Formula	Case	Theory	Remark	Energy difference ΔE with respect to the polar phase [meV per 5-atom cell]
monolayer α-In2Se3-type Ga2S2Se whose planes run S, Ga, S, Ga, Se from the bottom	polar AbBaC form on its own relaxed cell, reference the polar form with the fourfold metal on the bottom side	r2SCAN+rVV10	not checked against measurements	7.86